First-principles data

Q: What does DFT-PBEsol give for the (010) surface of ordered InP0.5As0.5 (Cm) (6.3 Å film)?
A: The surface formation energy is 0.6 J/m².

Q: What does N12-SX give for the (100) surface of LaIrPtSi2 (P4/nmm) (4.2 Å film) (remark: doubtful: it includes the strain energy of another functional's geometry)?
A: The surface formation energy is 2.0 J/m².

Task: estimate the PET-MAD-S 1.6 (machine-learned potential) result for the (11-20) surface of Sr2BiI (R-3m) (9.7 Å film).
Answer: surface formation energy 0.5 J/m²

Task: estimate the vdW-DF3-opt1 result for the (10-10) surface of Cs2BiF6 (P-3m1) (22.4 Å film) (remark: doubtful: it includes the strain energy of another functional's geometry).
Answer: surface formation energy 0.2 J/m²